At the WC level, ScYCa4S6 in C2/m, #12 (remark: doubtful: it includes the strain energy of another functional's geometry) shows an energy of formation of -2.3 eV per atom.

At the PET-OMAD-S (machine-learned potential) level, Li3As (lithium arsenide) in Fm-3m, #225 shows an energy of formation of -0.7 eV per atom. Experimentally, Li3As (P63/mmc) has a formation enthalpy of -340 kJ/mol.

At the LDA level, AlAuS2 in Ibam, #72 (remark: doubtful: it includes the strain energy of another functional's geometry) shows an energy of formation of -0.8 eV per atom.

At the r2SCAN level, Ca2LiO2Br in R-3m shows an energy of formation of -2.6 eV per atom.